Calculated properties

Compound	Space group	Case	Theory	Remark	Result
the gas-phase reaction Cu(Me-amd) → Cu + Me-amd	-	Me-amd: N,N'-dimethylacetamidinato	CCSD(T)//PBE0-D3(BJ)	not checked against measurements; the program warned about an electronic state	reaction enthalpy for bond cleavage at 298 K 280.8 kJ/mol
ordered In0.25Al0.75As	P-43m, No. 215	Pd(Al), chemically ordered alloy	r2SCAN	-	nearest-neighbour Pd–As distance, charge state +1 2.45 Å; off-center distance of the Pd dopant, charge state +1 0.08 Å; nearest-neighbour Pd–As distance, charge state 0 2.45 Å; off-center distance of the Pd dopant, charge state 0 0.15 Å; nearest-neighbour Pd–As distance, charge state -2 2.47 Å; off-center distance of the Pd dopant, charge state -2 0.05 Å
a-InGaZnO (In:Ga:Zn = 1:3:2)	-	Ga atom (bonded to 5 O; to 4 O without the defect; 3.80 Å from the defect) at an O vacancy with one H 3.6 Å away (charge -1; as H on metal; the missing O was bonded to 1 Ga and 3 Zn; the metals nearest to the vacant site are Zn at 1.2 Å, Ga at 1.6 Å, Zn at 2.4 Å, Ga at 3.0 Å and Ga at 3.5 Å)	LAK on r²SCAN geometries	such values missed their lab check; a learned potential made the glass; metals trap two of the electrons, and in HSE06 such forms are almost never as stable as charge +1	⁷¹Ga quadrupole coupling constant (C_Q) -23.0 MHz
second intermediate on the aqueous H3PO4 + H3O⁺ pathway for breaking the Si-O bond of the Si(OSiH3)2(OH)-OH cluster representing SiO2	-	3 further explicit waters, etchant at 1 mol/L, its parts already together, associative path; at this point: adduct	ωB97M-V/SMD//B3LYP-D4	-	bond order (Wiberg) of the Si–O linkage to the departing fragment 0.33; intrinsic atomic orbital partial charge on the central silicon atom 1.89 e; IAO charge q(O) of the leaving atom -0.70 e
β-Si3N4(0001) with 6.0 NH2 and 6.0 NH per nm²	-	etch step (*N)Si(OH)3 + H2O(g) → *NH + Si(OH)4(g) (H2O breaking the last Si-N back bond, with a neighbouring group of the surface as the proton's relay; once the site has reacted with 2 H2O), 1.50 nm² cell	transition-state theory on HSE06-D3(BJ)//r²SCAN+rVV10	r2SCAN+rVV10 missed its lab check on barriers; a lower path may exist	base-10 logarithm of the reaction rate in s⁻¹ per unoccupied site, starting from the gaseous reactant at 1 Torr and 25 °C -16.0; base-10 logarithm of the reaction rate in s⁻¹ per unoccupied site, starting from the gaseous reactant at 1 Torr and 250 °C -7.0; base-10 logarithm of the reaction rate in s⁻¹ per unoccupied site, starting from the gaseous reactant at 1 Torr and 600 °C -2.1; decadic logarithm of the barrier-crossing rate constant in s⁻¹ from the adsorbed state at 25 °C -14.1; decadic logarithm of the barrier-crossing rate constant in s⁻¹ from the adsorbed state at 250 °C -1.4; decadic logarithm of the barrier-crossing rate constant in s⁻¹ from the adsorbed state at 600 °C 5.5
SrTiO3 in non-crystalline form	-	reaction Sr-O + H2 → Sr-H + H-O of one molecule with one Sr-O bond, 3 typical bonds, averaged	rev-vdW-DF2 on r²SCAN+rVV10 geometries	the same calculation in r2SCAN+rVV10 missed its lab check on reaction energies; a learned potential made the glass; the search is unsure in glasses with a metal; reducing the cations instead may be far more favourable; many such bonds gave no path; at some sites the attacked bond doesn't fully break	energy change on reaction, starting from the free gas and the gas-free glass (negative when favoured) 1.30 eV
(1-102)-oriented α-Al2O3 with a hydroxylated surface (4.1 terminal and 4.1 bridging OH sites/nm²)	-	band of the umbrella of CH3 bonded to Si (3 modes per cell) at the reacting site after the step O-H* + SiMe3(NMe2) → O-SiMe3* + HNMe2, A_cell = 1.2 nm²	PBEsol	not checked against measurements; the product may have lower forms	absolute IR intensity A per cell (E-field perpendicular to the surface) 17 km/mol
amorphous In-Zn oxide (In:Zn = 1:2)	-	O atom (bonded to 1 In and 3 Zn at 2.06 to 2.20 Å), defect-free, quenched sample 7	HSE06 on r²SCAN geometries	such values missed their lab check; a learned potential made the glass	¹⁷O quadrupolar coupling constant C_Q 4.93 MHz
AlN(10-10), with one NH2 on each top Al and one H on each top N	-	etch step *Al + *NH + HF(g) + H2O(g) → *Al-F + *NH-H + H2O(g) (HF splitting its H-F bond over Al and NH, with H2O as the proton's relay), 0.93 nm² cell	rev-vdW-DF2//r²SCAN+rVV10	not checked against measurements; other bonds change too	net energy change from isolated reactants to isolated products -0.73 eV
AsH3 adsorbed on the clean InP(110) surface	-	molecular adsorption, coverage 0.68 nm⁻²	rev-vdW-DF2//r²SCAN+rVV10	the same calculation in r2SCAN+rVV10 missed its lab check	adsorption energy E_ads (negative = exothermic) -0.52 eV
MgO	Fm-3m	B on Mg's site next to a vacancy of O, charge +1, atom: B with 2 O at 1.43 Å and 3 Mg at 2.37 to 2.45 Å, part of the defect	HSE06 ΔSCF on r²SCAN geometries	such values missed their lab check, which had only other elements	B 1s XPS chemical shift vs. B on the Mg site (q = +1) -2.08 eV
reaction MoI2* + H* → MoI* + HI* on Si-terminated Mo5Si3(110)	-	-	harmonic transition-state theory on optB88-vdW//rev-vdW-DF2	the same calculation in rev-vdW-DF2 missed its lab check on barriers; the path's real top is probably higher; only an estimate, as no saddle converged	log10(k_f/s⁻¹) at 200 °C, per site at unit coverages -15.0; log10(k_f/s⁻¹) at 300 °C, per site at unit coverages -10.0; log10(k_f/s⁻¹) at 400 °C, per site at unit coverages -6.4; 300 °C reverse rate constant per site at unit coverages, log10(k/s⁻¹) 12.1
one HF molecule on free-standing monolayer 1H-MoS2 with two S vacancies, one in each face and as close as they can be	-	-	RPBE-D3(0) on r²SCAN+rVV10 geometries	r2SCAN+rVV10 missed its lab check on the few such cases measured; the molecule can also react with the sheet	physisorption energy (negative if bound) -0.227 eV
HfO2/SiO2 bilayer on (001)-oriented Si0.75Ge0.25 epitaxially strained to the Si lattice	-	added Cl atom (bonded to 1 Si at 2.07 Å; 1.5 Å into the amorphous SiO2 from the Si0.75Ge0.25/SiO2 interface at the channel's upper face) at a Si dangling bond (backed by two Si and one Ge) with added Cl (charge 0; 0.5 Å into the amorphous SiO2 from the Si0.75Ge0.25/SiO2 interface at the channel's upper face) in a stack	HSE06	one small model of the interface; the alloy is an ordered stand-in	q_Cl (IAO, ground state) -0.28 e
zircon-type ZrSiO4	-	Y(Zr)-Y(Zr), charge -1, spin 1/2, about Cs symmetry, nucleus: Y with 8 O at 2.22 to 2.47 Å, part of the defect, 2.47 Å from the atom with the most spin	PBEsol on HSE06 geometries	-	Voronoi spin population of the atom -0.004 electrons
a-Si:H with 10 at.% H (H12Si108 model)	-	one Xe atom, at one cell's bottleneck, in a ring of 16 Si atoms, centred 1.33 Å from the nearest atom of the undisturbed glass, closest contact Xe to H 2.43 Å	r²SCAN+rVV10	not checked against measurements; a learned potential made the glass	E_TS − E_gas for permeation (TS: highest point of the easiest path through the glass, gas: free-gas reference state) 3.22 eV; migration energy E_m (deepest site to the peak of the lowest-barrier path across the glass) 2.60 eV; zero-point vibrational energy correction to the permeation barrier height 0.02 eV
hydroxylated hexagonal La2O3(0001), with 10.0 OH per nm²	-	O atom (in CHO2; bonded to C, and to La of the surface; accepting 3 H bonds from O) of reacted HCOOH (split into CHO2 (on La) and H (on O)), coverage 0.83 per nm²	r²SCAN+rVV10	one of several forms of this termination; the surface is metastable, as it has a lower form; other products may be lower	O–C bond length 1.28 Å; O–La bond length to the surface 2.65 Å; minimum H-to-acceptor distance in H-bonds accepted from oxygen donors 1.99 Å; z − z(top heavy atom of the adsorbate-free surface) 0.9 Å
surface reaction HI(a) → H(a) + I(a) over Al-terminated Al3Ti(110) precovered by I at 6.4 per nm²	-	lateral cell area: 1.4 nm²	harmonic transition-state theory on r²SCAN+rVV10//rev-vdW-DF2	the same calculation in rev-vdW-DF2 missed its lab check on clean surfaces' barriers; the layer has a lower arrangement that the search missed; may be too fast, as any rise to the separated fragments isn't counted	log10(k_f/s⁻¹) at 200 °C 5.1; log10(k_f/s⁻¹) at 300 °C 6.4; log10(k_f/s⁻¹) at 400 °C 7.2; log10 of the reactive sticking coefficient at 300 °C, neglecting site blocking by the layer -6.0
In-site-doped In2O3 (Ia-3) with [Ta]/([Ta] + [In]) = 1.56% (4.8×10²⁰ cm⁻³)	-	periodically repeated neutral dopants, site with 6 O neighbors and point symmetry 2, r2SCAN lattice constants of the pristine host, no SOC	TASK on r²SCAN geometries	not checked against measurements; another form is close in energy, and other methods may prefer it	n/N_D 2
La diffusion along the Σ5 (210)[001] symmetric tilt grain boundary in fcc Rh	-	-	RPBE	the same calculation in r2SCAN missed its lab check	E_m of the La–vacancy complex on Rh sites, ∥ [001] 3.06 eV; E_m of the La–vacancy complex on Rh sites, ∥ [1-20] 3.71 eV
O vacancy near the interface of amorphous Al2O3 on one-layer MoS2	-	1.5 Å into the amorphous Al2O3 from interface 1, total charge +2, reaction: H in the O vacancy + H on a nearby anion → the vacancy + H2	HISS + transition-state theory with a kT/h prefactor	one path at one site in one model; may include a change elsewhere in the stack; not checked against measurements	decadic logarithm of the forward rate constant in 1/s, corrected for zero-point energy, at 125 °C -6.1; decadic logarithm of the forward rate constant in 1/s, corrected for zero-point energy, at 400 °C 1.9
dissociation of adsorbed CH3N(CH3)CH2CH2NCH3 into CH3N(CH3)CH2CHNCH3* and H* on Al-terminated Ni2Al3(10-11)	-	-	rev-vdW-DF2	not checked against measurements	reaction energy relative to isolated adsorbed species, without coadsorbate interactions -0.21 eV
elemental silicon	-	Te(Si), charge q = 0, n_def = 1×10²⁰ cm⁻³	r²SCAN + T-matrix and Boltzmann transport	this method missed its lab check; rough, as its electronic state depends on the k-points; sensitive to a small gap between the defect's levels	κ_L (300 K, defect mass perturbation only) 73.3 W m⁻¹ K⁻¹; κ_lat at 300 K with the defect modeled as a pure force-constant perturbation 80.8 W m⁻¹ K⁻¹
shorted MIM capacitor with a monoclinic (P21/c) Hf0.5Zr0.5O2(001) dielectric and Ir(110) electrodes	-	8 cation planes thick, ordered alloy, clamped to the polar phase's lattice, twofold axis a along the polar phase's long axis, fcc Ir strained to fit the film, abrupt single-domain model, planes counted from an interface, mean of both sides	r²SCAN+rVV10	not checked against measurements	plane-resolved DOS at E = E_F in cation plane no. 1 0.073 per eV per cation; plane-resolved DOS at E = E_F in cation plane no. 2 0.0040 per eV per cation; plane-resolved DOS at E = E_F in cation plane no. 3 0.00029 per eV per cation; plane-resolved DOS at E = E_F in cation plane no. 4 1.7e-05 per eV per cation
a-InGaZnO (In:Ga:Zn = 2:1:3)	-	In atom (bonded to 6 O; 3.71 Å from the defect) at an O vacancy holding two H (charge 0; as two H on metals; the missing O was bonded to 2 In and 2 Zn; nearest metals In at 2.2 Å, In at 2.2 Å, Zn at 2.4 Å, Zn at 3.1 Å and Zn at 3.1 Å)	r2SCAN	not checked against measurements; a learned potential made the glass; with the core hole its sign may differ	initial-state chemical shift of the In 1s binding energy from its mean in the defect-free film 0.25 eV; initial-state indium 1s core-electron binding energy minus that of the same atom without the defect -0.05 eV
decomposition of Co(CH2CHCH2)(CO)3* to Co(CH2CHCH2)(CO)2* + CO* on H-covered Co/Si-terminated CoSi(100) at 15.4 H/nm²	-	lateral cell area: 1.56 nm²	rev-vdW-DF2	-	cobalt-carbon distance in the activated complex (bond being broken) 3.16 Å; magnitude of the imaginary frequency at the transition state in the rigid-slab approximation 41 1/cm; Q_ads^TS (Bader, net) -0.27 e; ZPE correction to the forward barrier 0.01 eV
non-crystalline In-Ga oxide of metal composition In:Ga = 3:1	-	In atom (bonded to 6 O; 3.23 Å from the defect) at an O vacancy holding two H (charge 0; as two H on metals; the missing O was bonded to 4 In; nearest metals In at 2.2 Å, In at 2.2 Å, In at 2.2 Å, In at 2.4 Å and In at 3.7 Å)	LAK on r²SCAN geometries	such values missed their lab check, which had only other elements; a learned potential made the glass	quadrupole coupling constant C_Q of ¹¹⁵In -191 MHz
amorphous In2O3	-	one He atom, at one cell's bottleneck, in a ring of 3 In and 3 O atoms, centred 1.84 Å from the nearest atom of the undisturbed glass, closest contact He to O 1.99 Å	r²SCAN+rVV10	a learned potential made the glass; bonds of the glass change	hop distance over the barrier 3.7 Å; greatest start-to-end displacement of an atom of the glass matrix in the activated hop 0.2 Å; single-hop migration barrier from the shallower site (coarser settings) 1.09 eV; activation energy for that single hop out of the deeper well (coarser computational settings) 1.43 eV
attack of HF(aq) that breaks the Si–N bond of SiF3-NHSi(NH2)3 (a cluster representing silicon nitride)	-	3 added explicit waters, c(etchant) = 1 mol/L, along the associative path	LC-ωPBE-D3(BJ)/SMD//B3LYP-D4	this method missed its lab check	relative free energy ΔG of the adduct INT3 at 25 °C with the separated reactants as reference -69.9 kJ/mol; Gibbs free energy of the fourth transition state (Si-N bond cleavage) relative to the separated reactants at 25 °C -55.9 kJ/mol; free energy of the product complex with respect to the isolated reactants at 25 °C -66.9 kJ/mol
excess W atom in a SiC:H dielectric with 42% H	-	E_F at midgap	r2SCAN	not checked against measurements; the glass is a bond-switching model; no lower charge was tried	minimum-energy charge state q 0.00 e
hafnium(IV) carbide	Fm-3m, No. 225	W diffusion by exchange with a vacancy, substitutional on the Hf site, paired with a Hf vacancy, chemical potentials limited by the elemental phases or spontaneous vacancy formation, competing compounds neglected	RPBE on r²SCAN geometries	the same calculation in r2SCAN missed its lab check; a lower path may be missing; diffusion in real samples may be far faster	E_a for diffusion, equilibrium c_v, Hf-rich 12.44 eV; E_a for diffusion, equilibrium c_v, C-rich 11.32 eV
initially bare CoSi2(111), ending in a Si-Co-Si trilayer, after adsorbing 24.6 O per nm²	-	reaction O(g) → O(surface), 1.10 nm² cell	rev-vdW-DF2//r²SCAN+rVV10	not checked against measurements; a rebuilt layer, which a real surface needn't reach; the slab may be too thin	average ΔE of reaction over the coverage range from zero to the present coverage -7.04 eV